DFT results

crystal  symmetry  theory  mean atomic volume [A^3/atom]
LaFAt2  R3m  BEEF-vdW  36